r2SCAN+rVV10 on r2SCAN geometries gives cleavage fracture along a (111) sheet of H_i defects in Ir (No. 225) (31.27 H per nm² or 2 per primitive cell of the plane, neutral cell, cut between atomic planes 2.22 Å apart) (remark: not checked against measurements; the guests by themselves already part the crystal) a change in the work of rigid separation from the pure host value, per hydrogen atom of -1.07 eV, a peak cohesive stress in unrelaxed cleavage, approximated by the stress at r2SCAN's peak-stress opening of 3.00 GPa and a relative change in cohesive strength vs. the pure crystal (estimated at the r2SCAN peak-stress separation) of -93.4 %.